DFT results

1. Fm-3m Au(100) on Pm-3m NbIr3(100): r²SCAN+rVV10 work of interfacial separation 4.02 J/m^2, shortest distance across the interface 2.72 Å, work function of Au minus that of NbIr₃ 0.0828 eV
2. hexagonal MnBi (101̄0) on a tetragonal SrGa₄ (101) substrate: r²SCAN+rVV10 work of interfacial separation 1.42 J/m^2, shortest distance across the interface 2.72 Å, work function of MnBi minus that of SrGa₄ 0.276 eV
3. tetragonal CuBe₂GaS₄ (No. 82): r2SCAN volume 16.3 Å³/atom
4. hexagonal PtSb (101̄0) on a tetragonal LaCuOS (001) substrate: r²SCAN+rVV10 (remark: this method failed a lab check: work of separation) work of interfacial separation 1.06 J/m^2